Calculated properties

Task: estimate the RPBE ΔSCF on r2SCAN+rVV10 geometries result for a C atom (in C5H7CuO2; bonded to H and 2 C) of the adsorbed product of the step Cu(acac)2 → Cu(acac)* + acac* on pristine Ir(111) (adsorption density 0.98 nm⁻²) (remark: its lab check passed, but had no case like this; the product may have lower forms; the hole is probably overscreened in this small cell; a charge-transfer final state, so the main line may lie higher).
Answer: core-level C 1s binding energy (from the Fermi level, calibrated to one measured line) 283.92 eV

Q: What does HSE06 give for F on O's site in HfZrO4 (space group Pc) (on the O site with 1 Hf + 2 Zr neighbours at a mean 2.11 Å, net spin 1 μB at charge 0 and 0 μB at charge -1) (remark: a lower electronic state was found; the host also self-traps holes; such values missed their lab check)?
A: The emission width at 0 K (hole capture at charge -1) is 0.49 eV.

Task: estimate the r²SCAN result for an extra Fe atom in fluorosilicate glass (SiOF) with 7% F (charge state +3, ground-state site in each structural model, averaged over models) (remark: this method missed its lab check; the glass is a bond-switching model).
Answer: distance from Fe to its nearest atom 1.99 Å

Task: estimate the r2SCAN ΔSCF on r2SCAN+rVV10 geometries result for a surface Cu atom (bonded to 7 Cu, and to C of the adsorbate; 0.1 Å above the adsorbate-free surface's top heavy atom; Cu-Cu 2.46 to 2.54 Å, Cu-adsorbate C 2.08 Å) beside the adsorbed product of the step CoCp(CO)2 → Co(C5H5)(CO)* + CO* on pristine Cu(110) (adsorption density 0.93 nm⁻²) (remark: its lab check passed, but had no case like this; the product may have lower forms).
Answer: core-level Cu 2p3/2 binding energy (from the Fermi level, calibrated to one measured line) 932.80 eV, core-level Cu 2p3/2 binding-energy shift (relative to the substrate's own line) 0.00 eV, initial-state part of the Cu 2p3/2 shift (relative to the substrate's own line) -0.14 eV and final-state (screening) part of the Cu 2p3/2 shift (relative to the substrate's own line) 0.14 eV

Task: estimate the HSE06 on r2SCAN geometries result for an O atom (neighbours Zn at 1.83 Å (which has 3 O), In at 2.19 Å (6 O), In at 2.25 Å (5 O); 2.84 Å from the defect) at an O vacancy (charge +1; the missing O was bonded to 2 In, 1 Ga and 1 Zn; nearest metals Zn at 1.9 Å, Ga at 2.0 Å, In at 2.5 Å, In at 2.7 Å and Ga at 3.2 Å) in amorphous oxide with a metal composition of In:Ga:Zn = 4:1:1 (remark: a learned potential made the glass; the structure isn't a minimum in HSE06; this form is never the stable one in HSE06).
Answer: net s spin on the atom (in its PAW sphere) 0.003 electrons and net p spin on the atom (in its PAW sphere) 0.057 electrons

Task: estimate the r2SCAN with HSE06 band edges result for the potassium interstitial in YAl<sub>3</sub>N<sub>4</sub> (space group Cm) (ordered alloy) (remark: a lower state may be missing; a further charge may be stable).
Answer: highest stable charge 1 e and lowest stable charge 0.00 e

Q: What does HSE06 give for a scandium-for-silicon substitution in 3C-carborundum (3C polytype, charge 0, spin 1/2, about C3v symmetry, nucleus: Si with 4 C at 1.88 Å, 4.53 Å from the atom with the most spin, mean of 3 alike)?
A: The net spin on the atom (in its Voronoi cell) is 0.008 electrons, the net s spin on the atom (in its PAW sphere) is 0.001 electrons, the net p spin on the atom (in its PAW sphere) is 0.004 electrons and the net d spin on the atom (in its PAW sphere) is 0.002 electrons.

Q: What does HSE06-D3(BJ) on r2SCAN+rVV10 geometries give for one He atom on free-standing graphene with a four-atom hole (one C and its three neighbours) (at the transition state for passing through) (remark: the spin state depends on the k-mesh)?
A: The net spin moment is 1 μB.

Q: What does r²SCAN give for an O atom (bonded to 3 In; to 4 In without the defect; 2.70 Å from the defect) at an O vacancy holding one H (charge +1; as H on metal; the missing O was bonded to 3 In and 1 Ga; nearest metals In at 2.0 Å, In at 2.1 Å, Ga at 2.1 Å, In at 2.7 Å and Ga at 3.7 Å) in indium gallium oxide (amorphous, 3 In per 1 Ga) (remark: not checked against measurements; a learned potential made the glass; without the cell's charged background, about 0.2 eV higher per unit of positive charge; with the core hole its sign may differ)?
A: The initial-state O 1s binding-energy shift (relative to its element's mean in the defect-free film) is -0.15 eV and the initial-state O 1s binding-energy shift (relative to the same atom without the defect) is 0.24 eV.

Task: estimate the r²SCAN result for the complex formed by a nitrogen-for-oxygen substitution and a nitrogen-for-oxygen substitution in rhombohedral perovskite lanthanum aluminium oxide (charge +3, C1 symmetry, atom: one of the defect's two N, with 1 N, 1 Al and 2 La as neighbours).
Answer: on-site force constant (stiffest axis, with all other atoms held) 93.8 eV/Å², on-site force constant (middle axis, with all other atoms held) 8.54 eV/Å² and on-site force constant (softest axis, with all other atoms held) 4.75 eV/Å²

Q: What does RPBE//rev-vdW-DF2 give for MoO<sub>2</sub>(acac)2 on O-precovered Mo(110) (4.6 O per nm²) (1.75 nm² cell, acac: acetylacetonate) (remark: the same calculation in rev-vdW-DF2 missed its lab check on clean surfaces)?
A: The adsorption energy (negative if bound) is -2.01 eV.

Task: estimate the DD-PBE0 on HSE06 geometries result for Au on Si's site next to interstitial Mn in diamond cubic Si (space group Fd-3m) (charge -1, spin 5/2, about C3v symmetry, nucleus: Si with 4 Si at 2.36 to 2.44 Å and 1 Mn at 2.73 Å, 2.73 Å from the atom with the most spin, mean of 3 alike) (remark: sensitive to the k-mesh; the isotropic part lacks core polarization).
Answer: isotropic ²⁹Si hyperfine coupling a -1.73 MHz and axial ²⁹Si hyperfine coupling b (A∥ = a + 2b) -1.21 MHz

Q: What does PBE0-D3(BJ)/SMD//B3LYP-D4 give for the aqueous oxidation of the Si-Si bond of SiF3-SiF3 (a cluster model of silicon) by peracetic acid (3 further explicit waters, etchant at 1 mol/L, multistep oxidation) (remark: this method missed its lab check)?
A: The Gibbs energy barrier at 25 °C (largest rise from the reactants or any minimum reached first, even off the path) is 25.0 kJ/mol and the log10 of the Eyring rate per bond in s⁻¹ (25 °C, 1 mol/L of etchant) is 8.4.

Task: estimate the ωB97M-V/SMD//B3LYP-D4 with 12 explicit outer waters and a learned potential's vibrations result for the aqueous conversion of [Sn(HSO4)(SO4)(OH)(H2O)3] (octahedral, singlet, ligand bound by 2 sulfuryl O, protonated at sulfuryl O) to [Sn(SO4)2(H2O)4] (octahedral, singlet, ligand bound by 2 sulfuryl O) (balanced by liquid water; ligand, in any protonation state: sulfate) (remark: not checked against measurements; unsure by about 10 kJ/mol).
Answer: standard Gibbs energy change at 25 °C 30.0 kJ/mol

Q: What does r²SCAN give for Cl substituting for Ir at the Σ5 (310)[001] symmetric tilt grain boundary in CsCl-type IrAl (substituting on the most compressed Ir site, one solute atom per 0.85 nm²) (remark: not checked against measurements)?
A: The segregation energy from a substitutional site in bulk IrAl (negative if bound) is -0.35 eV.

Task: estimate the HSE06 on r2SCAN geometries result for an O atom (bonded to 3 Ga; 2.55 Å from the defect) at an O vacancy holding one H (charge +1; as H on metal; the missing O was bonded to 1 In and 2 Ga; nearest metals Ga at 1.9 Å, In at 2.2 Å, Ga at 2.3 Å, Ga at 3.1 Å and Ga at 3.7 Å) in indium gallium oxide (amorphous, 1 In per 2 Ga) (remark: such values missed their lab check; a learned potential made the glass).
Answer: quadrupole coupling C_Q of ¹⁷O 5.36 MHz